Calculated properties

With hybrid DFT (HSE06), we obtain for SnTi3O (Pm-3m) an average DOS within approximately ±0.2 eV of the Fermi level of 0.464 states/eV per atom, a near-E_F spin polarization of 1.68 % and a largest local magnetic moment (spin contribution) of 0.874 μB.